When Na2SnS2Te (Imm2) is calculated with r2SCAN, the theoretical VBM–CBM gap is 1.95 eV.
We ran PBEsol on Au12Zn3Cu (Im-3m) (-2.4% biaxial strain in the (001) plane) (remark: doubtful: the k-mesh, or the interpolation on it, may be too coarse) and found that its N(E) within ~0.4 eV of E_F is 0.308 states/eV per atom.
We ran HSE06 on Pb5STe4 (Imm2) and found that its theoretical E_g^dir is 1.099 eV.
When AgAu2In (No. 36) is calculated with SevenNet-0 (machine-learned potential) (remark: doubtful: it relaxed to a cell whose proportions differ from the given one's by over 8%; without LO-TO splitting), the ω_max(Γ) is 150 1/cm.